Computed values

formula & space group & functional & E$_{form}$ [eV atom⁻¹] \\
\hline
AgTe2 & Pa-3 & r2SCAN+rVV10 & -0.03 \\
AgCa$_{3}$HClF$_{3}$ & Imm2 & r²SCAN & -2.63 \\